First-principles data

When SnSiTe₃ in P3̄1m is calculated with r2SCAN+rVV10 (remark: metallic, and in good metals electrons carry most of the heat), the Pugh's ductility index (B/G) is 2.12, the longitudinal acoustic velocity is 2.75 km/s, the S-wave velocity VS is 1.48 km/s, the Debye velocity is 1.65 km/s, the Debye temperature θD is 156 K and the minimum lattice contribution to the thermal conductivity is 0.32 W/(m K).

When MnTiTeO₆ in P3̄1c is calculated with r2SCAN+U, the Pugh's ductility index (B/G) is 2.24, the longitudinal acoustic velocity is 6.33 km/s, the S-wave velocity VS is 3.35 km/s, the Debye velocity is 3.74 km/s, the Debye temperature θD is 491 K and the minimum lattice contribution to the thermal conductivity is 1.4 W/(m K).